{"compound": "indium phosphide", "system": "antimony-for-indium substitution, defect charge +1, spin magnetic moment 1 μ_B", "method": "GGA-PBEsol", "remark": "from a small supercell, whose images affect the defect strongly", "distance between Sb and its 3 nearest P neighbours [Å]": 2.61, "Sb–P stretching force constant for the 3 nearest P neighbors [eV/Å²]": 4.4, "distance between Sb and its 4th closest P neighbour [Å]": 2.61, "spring constant along the line from antimony to the 4th closest phosphorus atom [eV/Å²]": 4.8}